How well do first-principles methods describe GdRh4B4 (P42/nmc)?

Lattice constant a: measured: 5.309 Å (CeCo4B4 type) | calculated: PBE+U 5.341 Å
Lattice constant c: measured: 7.417 Å (CeCo4B4 type) | calculated: PBE+U 7.486 Å